formula; space group; case; theory; average volume per atom [Å³/atom]
ordered SiSe0.5S1.5; #164; -; r2SCAN+D4; 19.2
FeMn2Ti3; #123; -; DFT (PBEsol); 12.6
MgZnS2; R-3m; -; DFT (PBEsol); 22.5
ordered Sc0.875Ga0.125N; #65; -; r2SCAN meta-GGA; 11.2
Zn3BeS4; #160; +2.4% axial strain in the [1-100] direction; PET-OMat-S (machine-learned potential); 19.0
Ti2NbHfC4; #25; -; r2SCAN+SOC; 11.0
PtMo3Nb4; #47; -; GAM; 16.9
Ga2CuAuO4; #187; -; PET-MAD-S 1.6 (machine-learned potential); 11.5
MoHf3C4; #221; -; r2SCAN meta-GGA; 11.8
PtBe5; #216; biaxial ε_∥ = -2.4%, (001) plane; MS0; 8.4
BiMg2Ba4AsSb2; #6; -; PET-MAD-S 1.6 (machine-learned potential); 37.1
PbZnCdO4; #74; -; r2SCAN meta-GGA; 13.5
LuSc3S4F4; I4mm; +2.25% biaxial strain in the (110) plane; r2SCAN meta-GGA; 14.5
MoZrSiGe; #25; -; DFT (PBEsol); 16.6
RbZnAs; P-6m2; -; DFT (PBEsol); 27.8
HfScYMgO6; #146; -; r2SCAN meta-GGA; 12.1